Simulation summary

r2SCAN meta-GGA run on NaHf2O6B [No. 14] finished: total magnetic moment per atom = 0.0 μ_B/atom
HSE06 hybrid DFT run on ReTi2Al3La3Sr3O18 [No. 2] (remark: the magnetic order is undecided) finished: total magnetic moment per atom = 0.0 μ_B/atom
LDA+U run on Zn4MnO5 [R3m] finished: GBT spin-spiral twist rate = 371 ° per nm
r2SCAN meta-GGA run on SmRu2Si2 [I4/mmm], no spin finished: atomic volume = 17 A^3/atom